Calculated properties

[optB88-vdW//rev-vdW-DF2] transfer of one hydrogen atom from a ligand of adsorbed Ir(acac)3 onto the Ir(111) surface to leave adsorbed Ir(CH3C(O)CC(CH3)O)(acac)2, acac: acetylacetonate (remark: the same calculation in rev-vdW-DF2 missed its lab check): activation energy from the adsorbed reactant = 0.57 eV, transition-state energy relative to the gas-phase reactant = -1.65 eV